DFT (r2SCAN) predicts that the Σ77 (645)[11-2] symmetric tilt grain boundary in bcc Mo (remark: this method missed its lab check) has a grain boundary energy of 2.081 J/m² and an excess volume per area of 0.23 Å.
DFT (PBEsol) gives the (31-42) twin in hcp Hf (remark: the same calculation in r2SCAN missed its lab check; may depend on the cell's size; the boundary is a wide layer) a grain boundary energy of 0.861 J/m².
DFT (r2SCAN) gives the Σ59 (553)[1-10] symmetric tilt grain boundary in diamond-cubic C (remark: not checked against measurements) a grain boundary energy of 2.273 J/m² and an excess volume per area of 0.16 Å.
DFT (PBEsol) gives a (22-41) twin boundary in MoP with the WC structure (remark: not checked against measurements) a grain boundary energy of 1.928 J/m².
DFT (PBEsol) gives the (105)[010] symmetric tilt grain boundary in WSi2 with the C11b structure (remark: not checked against measurements) a grain boundary energy of 1.774 J/m².
DFT (r2SCAN) predicts that the sigma-3 [1-10] tilt boundary joining the (11-1) plane of one bcc Ta grain to the (-1-15) plane of the other (remark: this method missed its lab check) has a grain boundary energy of 0.59 J/m² and an excess volume per area of 0.05 Å.
DFT (PBEsol) predicts that the (-122) TB in monoclinic HfO2 (remark: not checked against measurements) has a grain boundary energy of 0.983 J/m².
DFT (r2SCAN) predicts that the Σ33 (714)[11-2] symmetric tilt grain boundary in fcc Rh (remark: this method missed its lab check) has a grain boundary energy of 1.587 J/m² and an excess volume per area of 0.34 Å.
RPBE predicts that the Σ35 (513)[11-2] symmetric tilt grain boundary in rock-salt TaC (remark: not checked against measurements) has a grain boundary energy of 2.138 J/m².
DFT (PBEsol) predicts that the asymmetric 33.6° grain boundary (-2 -13 5)/(-3 -3 2) (Σ33) in fcc Cu (remark: not checked against measurements) has a grain boundary energy of 1.14 J/m².
DFT (r2SCAN) predicts that the Σ5 (310)[001] symmetric tilt grain boundary in diamond-cubic Si (remark: not checked against measurements) has a grain boundary energy of 0.402 J/m² and an excess volume per area of 0.14 Å.
DFT (PBEsol) predicts that the (01-12) twin boundary in corundum Al2O3 (remark: not checked against measurements) has a grain boundary energy of 0.625 J/m².